Calculated properties

Calculations on MnPtAl in No. 194 with PBEsol+DMFT at 600 K with a fixed double counting yield a magnetic-ion contribution to the states at the poorer edge of the DMFT gap (0 if there is no gap or a wide band sets it) of 0.00 % and a mean persistent Mn moment (DMFT) of 3.64 Bohr magnetons.
Calculations on K2NiF4-type Sr₂CoO₄ (double counting: following, bands: pbesol, kelvin: 600) with PBEsol+DMFT at 600 K yield a magnetic-ion contribution to the states at the poorer edge of the DMFT gap (0 if there is no gap or a wide band sets it) of 0.00 %.
With PBEsol+DMFT at 600 K, we obtain for LiMo2O4 in Imma a magnetic-ion contribution to the states at the poorer edge of the DMFT gap (0 if there is no gap or a wide band sets it) of 0.00 %.
With r2SCAN+DMFT at 600 K with a fixed double counting, we obtain for Zr2Co2In in P4/mbm a magnetic-ion contribution to the states at the poorer edge of the DMFT gap (0 if there is no gap or a wide band sets it) of 0.00 %.